triclinic ZrGe8Si3Se24 (100) (P1), slab: large by the study of adsorption in HSE06 (starting from r2SCAN+rVV10's structures) => energy of adsorption of CO from the Heyd–Scuseria–Ernzerhof (HSE06) functional -0.61 eV